Calculated properties

formula & space group & case & method & result \\
\hline
orthorhombic BaTiO3 & - & +1% biaxial strain in the (001) plane & GGA-PBE & d_max from O to its first coordination shell 2.025 Å; lattice strain Δd/d0 of the (001) planes -0.462 % \\
orthorhombic ordered Mg0.75Zn0.25O & #65 & - & GGA-PBE & total energy with respect to the R-3m structure -1.93 meV atom⁻¹ \\